Calculated properties

Compound; Symmetry; System; Method; Remark; Result
single Ru adatom at a close-packed step of Ta(110); -; -; RPBE; the same calculation in r2SCAN+rVV10 missed its lab check on barriers; "upper-terrace diffusion barrier (hopping) 0.608 eV; step-edge diffusion barrier (hopping along the step's foot) 0.526 eV; hopping barrier for interlayer transport down the step, measured from the upper-edge site 1.698 eV; Ehrlich–Schwoebel barrier for hopping (step-descent saddle energy minus terrace saddle energy) 1.045 eV; Ea for step descent by exchange (initial state at the upper step edge) 0.834 eV; Ehrlich-Schwoebel (ES) barrier, exchange mechanism, as descent saddle minus terrace saddle 0.180 eV"
Ge; No. 194; Al_Ge at the (0001) I3 (T2) stacking fault, q = -1; r²SCAN (VASP); -; "net atomic charge of Al from Bader analysis, site nearest the fault plane 1.8 e; minimum Al–Ge separation for the site nearest the fault plane 2.446 Å; Al off-site displacement (site nearest the fault plane) 0.01 Å; Bader charge of Al far from the fault 1.8 e; shortest Al–Ge bond length far from the fault 2.449 Å; Al off-site displacement (far from the fault plane) 0.00 Å"
SiC; No. 186; one In atom replacing Si at a (6,2) stacking fault (double Shockley type) on the (0001) plane, 4H, Zhdanov sequence towards the Si face, q = -1; r²SCAN (VASP); "not checked against measurements; uncertain by about 0.01 eV from the potential step across the fault"; "segregation energy (on the site nearest the fault plane, negative if bound, from the bulk's hexagonal site, from the side of the polar fault on which the guest's energy is lower) 0.222 eV; segregation energy (on the lowest site near the fault, negative if bound, from the bulk's hexagonal site, from the side of the polar fault on which the guest's energy is lower) 0.084 eV"
the reaction NH* → H* + N* on Ni/Si-terminated NiSi(111); -; -; RPBE//rev-vdW-DF2; not checked against measurements; reaction energy with each species adsorbed separately 0.19 eV